Within DFT (r2SCAN), Sr$_2$PdScO$_6$ [P2$_1$/c] is found to have an average on-site harmonic force constant for strontium of 83 N/m, an average on-site harmonic force constant for palladium of 619 N/m, an average on-site harmonic force constant for scandium of 194 N/m and an average on-site harmonic force constant for oxygen of 167 N/m.
Free carriers (electrons) in CuBSeS [Cc] was studied in r2SCAN + spin-orbit coupling, where its Seebeck coefficient α for a doping density of 1e+18/cm³ at 900 K equals -575 μV K⁻¹, its Seebeck coefficient α for a doping density of 1e+19/cm³ at 900 K equals -380 μV K⁻¹, its Seebeck coefficient α for a doping density of 1e+20/cm³ at 900 K equals -211 μV K⁻¹ and its Seebeck coefficient α for a doping density of 1e+21/cm³ at 900 K equals -104 μV K⁻¹.
Within DFT (r2SCAN), ZrNb$_2$C$_2$ [Immm] is found to have a critical temperature T$_c$ (Coulomb pseudopotential μ* = 0.10) of 0.00 K and a critical temperature T$_c$ (Coulomb pseudopotential μ* = 0.16) of 0.00 K.
beta-PrZnPO [R-3m] (at 600 K) was studied in DFT (r2SCAN), where its phonon frequency at which cumulative κ$_{lat}$ reaches 50% of the total equals 55 cm-1 and its phonon frequency at which cumulative κ$_{lat}$ reaches 90% of the total equals 119 cm-1.